Computed values

Compound & Case & Functional & Remark & Result \\
\hline
α-Al$_{2}$O$_{3}$ (surface orientation (0001), no adsorbates) & ordered monolayer of the phosphonic acid C6H6F9O3P (R-PO(OH)2 → RPO3H* + H*, R = 1H,1H,2H,2H-perfluorohexyl, H* on a surface anion), molecular coverage 3.41 nm⁻², 2 per periodic cell & BEEF-vdW on rev-vdW-DF2 geometries & this kind of calculation missed its lab check; such changes were mostly too negative; protons moved, so the layer isn't quite the equation's product; includes a rearrangement of the surface & work function change upon coating (vacuum level shift, no band bending) 2.16 eV \\
clean monoclinic WO$_{3}$(001) & ordered monolayer of the thiol C6H5F9S (R-SH → RS* + H*, R = 1H,1H,2H,2H-perfluorohexyl, H* on a surface anion), molecular coverage 3.69 nm⁻², 2 per periodic cell & rev-vdW-DF2 & this kind of calculation missed its lab check; such changes were mostly too negative; protons moved, so the layer isn't quite the equation's product & work function change upon coating (vacuum level shift, no band bending) -0.58 eV \\
bare Cu$_{2}$O(111) surface & ordered monolayer of the phosphonic acid C6H7O3P (R-PO(OH)2 → RPO3H* + H*, R = phenyl, H* on a surface anion), molecular coverage 4.84 nm⁻², 3 per periodic cell & rev-vdW-DF2 & this kind of calculation missed its lab check; such changes were mostly too negative; a non-stoichiometric surface may be more stable; not every molecule is bonded to the surface; protons moved, so the layer isn't quite the equation's product; includes a rearrangement of the surface & work function change upon coating (vacuum level shift, no band bending) -1.50 eV \\
bare Ru(0001) substrate & ordered monolayer of the phosphonic acid C8H19O3P (R-PO(OH)2 → RPO3H* + ½ H2, R = octyl), molecular coverage 4.54 nm⁻², 2 per periodic cell & r2SCAN+rVV10 on rev-vdW-DF2 geometries & this kind of calculation missed its lab check; such changes were mostly too negative & work function change upon coating -2.68 eV \\
bare W(110) & ordered monolayer of the alcohol C18H38O (R-OH → RO* + ½ H2, R = octadecyl), 3.54 molecules per nm², 1 per cell & r2SCAN+rVV10 on rev-vdW-DF2 geometries & this kind of calculation missed its lab check; such changes were mostly too negative & work function change upon coating -2.06 eV \\
bare Rh(111) substrate & ordered monolayer of the thiol C18H38S (R-SH → RS* + ½ H2, R = octadecyl), molecular coverage 4.6 nm⁻², 2 per periodic cell & BEEF-vdW on rev-vdW-DF2 geometries & this kind of calculation missed its lab check; such changes were mostly too negative & work function change upon coating -1.54 eV \\
bare Cu(111) substrate & ordered monolayer of the thiol C10H5F17S (R-SH → RS* + ½ H2, R = 1H,1H,2H,2H-perfluorodecyl), molecular coverage 3.64 nm⁻², 2 per periodic cell & BEEF-vdW on rev-vdW-DF2 geometries & this kind of calculation missed its lab check; without the metal adatoms that real thiolates bind; such changes were mostly too negative & work function change upon coating 0.36 eV \\
bare TiN(100) surface & ordered monolayer of the thiol C11H24OS (R-SH → RS* + ½ H2, R = 11-hydroxyundecyl), molecular coverage 3.74 nm⁻², 1 per periodic cell & optB88-vdW on rev-vdW-DF2 geometries & this kind of calculation missed its lab check; such changes were mostly too negative; noisy by about 0.05 eV & work function change upon coating 0.85 eV \\